Calculated properties

With r2SCAN, we obtain for Ga1 Pt2 Sc1 [P6₃/mmc, hexagonal] a ρλ along the worst axis of 17.1 ×10⁻¹⁶ Ω m².
With r2SCAN, we obtain for As3 P2 Se1 Y6 [C2/m, monoclinic] a ρλ along the worst axis of 46.1 ×10⁻¹⁶ Ω m².
With r2SCAN, we obtain for Ga1 Rh2 Y4 [R3̄m, rhombohedral] a ρλ along the worst axis of 19.8 ×10⁻¹⁶ Ω m².
Calculations on La3Pt3In8 [C2/m] with r2SCAN yield a ρλ along the worst axis of 59.5 ×10⁻¹⁶ Ω m².
Calculations on Ga1 N1 Si1 Y4 [Cmcm, orthorhombic] with r2SCAN yield a ρλ along the worst axis of 147 ×10⁻¹⁶ Ω m².
Calculations on Ni2 Pt6 Sn1 [C2/m, monoclinic] with r2SCAN yield a ρλ along the worst axis of 30.6 ×10⁻¹⁶ Ω m².
With r2SCAN, we obtain for Ga1 Ni3 Ti4 [R3̄m, rhombohedral] a ρλ along the worst axis of 35.4 ×10⁻¹⁶ Ω m².
With r2SCAN, we obtain for Au8 Ca1 Sn3 [R3m, rhombohedral] a ρλ along the worst axis of 29.2 ×10⁻¹⁶ Ω m².
Calculations on Au2 Ca3 Mg1 [Immm, orthorhombic] with r2SCAN yield a ρλ along the worst axis of 39.6 ×10⁻¹⁶ Ω m².
With r2SCAN, we obtain for Ti4GaP [P4/mcc] a ρλ along the worst axis of 31.2 ×10⁻¹⁶ Ω m².
With r2SCAN, we obtain for Ca12 Mg1 Pd5 [Immm, orthorhombic] a ρλ along the worst axis of 26.7 ×10⁻¹⁶ Ω m².
Calculations on Ni15 Si4 Zn1 [P4/mmm, tetragonal] with r2SCAN yield a ρλ along the worst axis of 43.2 ×10⁻¹⁶ Ω m² and a spin polarization of the current of 20 %.